Calculated properties

Task: estimate the r²SCAN result for monoclinic Al1 In1 O6 Sc2 (P2$_1$/c) (remark: without LO-TO splitting).
Answer: highest zone-center phonon frequency 703 cm⁻¹